DFT results

Compound	Space group	Case	Theory	Distance between the Hf-O neighbours that the load stretches most (at 12.5% tensile strain) [Å]	Distance between the Hf-O neighbours that the load stretches most (at 15% tensile strain) [Å]	Distance between the Hf-O neighbours that the load stretches most (at 16.2% tensile strain) [Å]	Distance between the Hf-O neighbours that the load stretches most (at 17.5% tensile strain) [Å]
HfO2	Pca21	polar orthorhombic structure, axes b < c < a, in tension along [010], other stresses relaxed	DFT-r2SCAN	2.216	2.329	2.395	2.474